Simulation summary

Crystal  System  Theory  Remark  Si 3p share of the extra electron's orbital in the relaxed anion [%]  O 2p share of the extra electron's orbital in the relaxed anion [%]  Share of the extra electron's orbital in the relaxed anion that lies outside the free atoms' occupied shells [%]  Root-mean-square radius of the extra electron's orbital in the relaxed anion [Å]
gaseous SiO  name: silicon monoxide  ωB97M-V//ωB97X-D3(BJ)  more diffuse functions might bind the anion more  75  13  12  2.5